Simulation summary

| Compound | Symmetry | System | Theory | Remark | Result |
|---|---|---|---|---|---|
| TbOsO4 | P21/c | - | HSE06 | 4f levels left out | calculated bandgap energy 2.10 eV |
| orthorhombic ZnScN | Amm2, orthorhombic | - | r2SCAN | - | crystal density 5.29 g/cm^3; formation energy ΔE_cp relative to the most competing phases 93 meV atom⁻¹; E_coh 4.79 eV atom⁻¹; D(E_F) 0.14 per eV per atom |
| orthorhombic TaMo₂O₆ | Pna2₁, orthorhombic | - | r2SCAN+U | - | enthalpy of formation -2.47 eV atom⁻¹ |
| orthorhombic VCrMn₄Co₆B₆ | Amm2, orthorhombic | - | r2SCAN | - | magnetization M 1.12 Bohr magnetons per atom |
| orthorhombic Sc₃InSe₄ | Cmmm, orthorhombic | - | r2SCAN+rVV10 | - | crystal density 5.26 g/cm^3; formation energy ΔE_cp relative to the most competing phases 240 meV atom⁻¹; E_coh 4.75 eV atom⁻¹; D(E_F) 0.48 per eV per atom |
| trigonal TiTa₂Co₉ | P-3m1, trigonal | (0001) facet | r2SCAN | - | work function Φ 5.06 eV |
| trigonal In₂TeSe₅ | P3m1, trigonal | - | r2SCAN+rVV10 | - | average volume per atom 27.5 Å³ per atom |
| orthorhombic NaFe₂CrOF₈ | Pnma, orthorhombic | - | r2SCAN+U | - | average volume per atom 12.4 Å³ per atom |
| tetragonal SrNbWTe₅ | P4/nbm, tetragonal | - | r2SCAN | - | average volume per atom 29.9 Å³ per atom |
| monoclinic CuFeSi₂N₄ | Pc, monoclinic | - | r2SCAN+rVV10 | - | magnetization M 0.00 Bohr magnetons per atom |
| trigonal LiZn₂ScS₄ | P3m1, trigonal | - | r2SCAN+rVV10 | - | crystal density 3.47 g/cm^3; formation energy ΔE_cp relative to the most competing phases 17 meV atom⁻¹; E_coh 4.18 eV atom⁻¹ |
| hexagonal Ni₃Cu₃Te | P6₃/mmc, hexagonal | - | r2SCAN | the magnetic order is undecided | magnetization M 0.10 Bohr magnetons per atom |
| SnSb2Se3S | P21/m | - | r2SCAN+rVV10 | - | enthalpy of formation -0.34 eV atom⁻¹ |
| orthorhombic Zr₂AlSb₂ | Imm2, orthorhombic | - | r2SCAN+rVV10 | - | magnetization M 0.00 Bohr magnetons per atom |
| monoclinic Ca₃La₂N₄ | C2/m, monoclinic | NSP calculation | r2SCAN | - | crystal density 4.29 g/cm^3; E_coh 4.83 eV atom⁻¹ |
| tetragonal ferric fluoride (FeF₃) | P4₂/mnm, tetragonal | - | r2SCAN+U | not an altermagnet | spin polarisation of the current along its most favourable direction 0.00 %; largest altermagnetic band splitting 0.00 eV; mean altermagnetic spin-splitting energy ⟨ΔE⟩ 0.000 eV |
| trigonal InReS₃ | P-31m, trigonal | - | r2SCAN+rVV10 | - | calculated bandgap energy 0.00 eV |
| VNiB | F-43m | - | r2SCAN | - | G 57 GPa; Young's modulus 159 GPa |
| orthorhombic Al₂RhO₅ | Cmcm, orthorhombic | - | r2SCAN | - | magnetization M 0.00 Bohr magnetons per atom |
| Cs2TlNbSe4 | P212121 | - | HSEsol | - | enthalpy of formation -1.07 eV atom⁻¹ |
| trigonal Co₆Ni₆H₅ | P-3m1, trigonal | (0001) facet | r2SCAN | - | E_surf 1.09 J/m2 |
| trigonal MgNb₂O₄ | P-31m, trigonal | - | r2SCAN | - | crystal density 5.83 g/cm^3; E_coh 6.43 eV atom⁻¹ |
| orthorhombic MgVO₂ | Pmmn, orthorhombic | - | r2SCAN+U | - | average volume per atom 9.7 Å³ per atom |
| monoclinic CoFe₃V₂O₁₀ | P2₁/c, monoclinic | - | r2SCAN+U | - | G 35 GPa; Young's modulus 95 GPa |